Calculations on Hg5Se4Te (space group R3m) (-3% biaxial strain in the (0001) plane) with r²SCANh yield a theoretical band gap Eg of 0.00 eV.
With r²SCAN+D3(BJ), we obtain for Li2TiCl6 (space group P-31m) a theoretical band gap Eg of 2.45 eV.
With r²SCAN+D4, we obtain for SbS2 (space group C2/m) (started as C2) a theoretical band gap Eg of 1.30 eV.
With HSE, we obtain for NiGeF4 (space group Pmn21) a theoretical band gap Eg of 4.36 eV.
With GGA-PBEsol, we obtain for Si6Sn5 (space group C2/c, no. 15) a theoretical band gap Eg of 0.00 eV.
With GW (G₀W₀@PBE), we obtain for wurtzite AlAs (space group P63mc, no. 186) (+1% uniaxial strain along [0001]) a theoretical band gap Eg of 2.24 eV. Experiment gives unstrained AlAs (cubic, F-43m) a band gap of 2.16 eV (indirect).
With HSE06+D3(BJ), we obtain for C8H26Al2N4 (space group P-1) (at 3 GPa) a theoretical band gap Eg of 5.11 eV.
Calculations on CI4 (space group I-42m, no. 121) with DD-r²SCANH+SOC yield a theoretical band gap Eg of 2.91 eV.
Calculations on La3MnAlS7 (space group P63, no. 173) (spins alternating (0001) planes) with GW (G₀W₀@r²SCAN) yield a theoretical band gap Eg of 3.28 eV.
With DFT-LDA, we obtain for SiGe5N8 (space group Pm, no. 6) (+1.8% shear strain between [001] and [010]) a theoretical band gap Eg of 2.69 eV.
With HSE, we obtain for Cu4ZrSnS6 (space group Cm, no. 8) a theoretical band gap Eg of 1.05 eV.
With PBEsol+D3(BJ), we obtain for hexagonal CdSe a theoretical band gap Eg of 0.79 eV. Experiment gives it a band gap of 1.7 eV (300 K).